DFT results

C$_4$H$_{10}$ (P2$_1$/c), (001) biaxial strain, ε = -1.2%
functional: r2SCAN+D3(BJ)
total energy per atom referenced to zero strain: 0.146 meV atom⁻¹
mean in-plane normal stress in the tension-positive convention: -0.276 GPa

Sr$_3$LaSe$_4$ (Cmmm)
functional: MACE-MPA-0 (machine-learned potential)
remark: without LO-TO splitting
top zone-centre optical mode: 151 1/cm

Ge$_4$SSe$_2$Te (I-42m)
functional: DFT-HSE06
computed energy gap: 0.0 eV

Cs$_2$AgSbCl$_6$ double perovskite (Fm-3m)
functional: M05-2X
computed energy gap: 4.6 eV

PdSe$_2$ (C2/m)
functional: DFT-PBEsol
average DOS within approximately ±0.4 eV of the Fermi level: 0.401 states/eV per atom

Ru$_2$Ir$_4$CoCu (C222)
functional: DFT-PBEsol
remark: doubtful
magnetic moment per atom: 0.0 μB/atom

Hf$_2$RuNiBi$_2$ (I-42d)
functional: DFT-PBEsol
remark: without LO-TO splitting
top zone-centre optical mode: 218 1/cm

Na$_6$Fe$_2$O$_5$ (Cm)
functional: DFT-PBEsol
remark: doubtful
electron band mass: 8.44 m_e